When rhombohedral URbS2 (R-3m) is calculated with r2SCAN+rVV10, the S quadrupolar coupling constant CQ (absolute value) is 0.256 MHz and the highest ν_NQR(S) is 0.128 MHz.
When Pd2Au2Zn7 (C2/m) is calculated with DFT-r2SCAN, the Au quadrupolar coupling constant CQ (absolute value) is 184 MHz and the highest ν_NQR(Au) is 101 MHz.
We ran DFT-r2SCAN on trigonal PtNiSr6 (P-31c) and found that its Ni quadrupolar coupling constant CQ (absolute value) is 1.85 MHz, its highest ν_NQR(Ni) is 0.924 MHz, its platinum electric field gradient (Vzz) is 1.69 ×10²¹ V/m² and its EFG asymmetry (Pt) is 0.00.
When SrAu2 (Imma) is calculated with DFT-r2SCAN, the Au quadrupolar coupling constant CQ (absolute value) is 269 MHz and the highest ν_NQR(Au) is 135 MHz.
When Mn2N (Cmcm) is calculated with DFT-r2SCAN, the N quadrupolar coupling constant CQ (absolute value) is 0.948 MHz and the highest ν_NQR(N) is 0.929 MHz.
We ran DFT-r2SCAN on trigonal Sn2AuMn (P-3m1) and found that its Au quadrupolar coupling constant CQ (absolute value) is 130 MHz and its highest ν_NQR(Au) is 64.9 MHz.
We ran r2SCAN+rVV10 on monoclinic TiAuCsSe3 (C2/m) and found that its Au quadrupolar coupling constant CQ (absolute value) is 654 MHz and its highest ν_NQR(Au) is 331 MHz.
When Sc2IrGa2 (P4/mbm) is calculated with DFT-r2SCAN, the Ir quadrupolar coupling constant CQ (absolute value) is 764 MHz and the highest ν_NQR(Ir) is 382 MHz.
When Ca3HgBr8 (R-3m) is calculated with r2SCAN+rVV10, the Hg quadrupolar coupling constant CQ (absolute value) is 23.9 MHz and the highest ν_NQR(Hg) is 12.0 MHz.
When monoclinic AuHgRbSe2 (P2/c) is calculated with r2SCAN+rVV10, the Hg quadrupolar coupling constant CQ (absolute value) is 148 MHz, the highest ν_NQR(Hg) is 81.9 MHz, the gold electric field gradient (Vzz) is -49.7 ×10²¹ V/m², the EFG asymmetry (Au) is 0.22, the Au quadrupolar coupling constant CQ (absolute value) is 658 MHz and the highest ν_NQR(Au) is 332 MHz.
We ran DFT-r2SCAN on orthorhombic PuAuBaS3 (Cmcm) and found that its Au quadrupolar coupling constant CQ (absolute value) is 206 MHz and its highest ν_NQR(Au) is 111 MHz.
When orthorhombic PuHgRbS3 (Cmcm) is calculated with r2SCAN+rVV10, the Hg quadrupolar coupling constant CQ (absolute value) is 244 MHz and the highest ν_NQR(Hg) is 123 MHz.
We ran DFT-r2SCAN on orthorhombic IrRu2LaB2 (Cmmm) and found that its Ir quadrupolar coupling constant CQ (absolute value) is 396 MHz, its highest ν_NQR(Ir) is 198 MHz, its ruthenium electric field gradient (Vzz) is 6.65 ×10²¹ V/m², its Ru quadrupolar coupling constant CQ (absolute value) is 74.0 MHz and its highest ν_NQR(Ru) is 21.6 MHz.
We ran DFT-r2SCAN on cubic AgPd6Ba12 (Im-3) and found that its Pd quadrupolar coupling constant CQ (absolute value) is 120 MHz, its highest ν_NQR(Pd) is 34.2 MHz and its silver electric field gradient (Vzz) is 0.00 ×10²¹ V/m².
When rhombohedral In12Ir6Sr (R-3m) is calculated with DFT-r2SCAN, the Ir quadrupolar coupling constant CQ (absolute value) is 94.3 MHz and the highest ν_NQR(Ir) is 49.0 MHz.
When orthorhombic CuMg2Ca3 (Cmcm) is calculated with DFT-r2SCAN, the Cu quadrupolar coupling constant CQ (absolute value) is 14.5 MHz and the highest ν_NQR(Cu) is 7.28 MHz.
When trigonal IrNi2 (P-3m1) is calculated with DFT-r2SCAN, the Ir quadrupolar coupling constant CQ (absolute value) is 154 MHz and the highest ν_NQR(Ir) is 76.9 MHz.
We ran DFT-r2SCAN on tetragonal Ir3Hf2Sc (P4/mmm) and found that its Hf quadrupolar coupling constant CQ (absolute value) is 200 MHz and its highest ν_NQR(Hf) is 42.8 MHz.
When ScIrIn5 (P4/mmm) is calculated with DFT-r2SCAN, the Ir quadrupolar coupling constant CQ (absolute value) is 116 MHz and the highest ν_NQR(Ir) is 58.0 MHz.
We ran r2SCAN+rVV10 on rhombohedral HgPd2Rb2 (R-3m) and found that its Pd quadrupolar coupling constant CQ (absolute value) is 108 MHz, its highest ν_NQR(Pd) is 32.5 MHz, its mercury electric field gradient (Vzz) is 44.9 ×10²¹ V/m², its EFG asymmetry (Hg) is 0.00, its Hg quadrupolar coupling constant CQ (absolute value) is 421 MHz and its highest ν_NQR(Hg) is 210 MHz.
We ran r2SCAN+rVV10 on orthorhombic HgLiNa2Br5 (Cmc2_1) and found that its Hg quadrupolar coupling constant CQ (absolute value) is 90.0 MHz and its highest ν_NQR(Hg) is 45.3 MHz.
We ran DFT-r2SCAN on monoclinic AuAg8Pd2 (C2/m) and found that its Au quadrupolar coupling constant CQ (absolute value) is 12.0 MHz and its highest ν_NQR(Au) is 6.19 MHz.
We ran DFT-r2SCAN on monoclinic Ir2Ca2Si2B (C2/m) and found that its Ir quadrupolar coupling constant CQ (absolute value) is 124 MHz, its highest ν_NQR(Ir) is 70.8 MHz, its boron electric field gradient (Vzz) is -2.48 ×10²¹ V/m² and its EFG asymmetry (B) is 0.30.
We ran DFT-r2SCAN on orthorhombic AlZnAuTi (Pmmm) and found that its Au quadrupolar coupling constant CQ (absolute value) is 191 MHz and its highest ν_NQR(Au) is 101 MHz.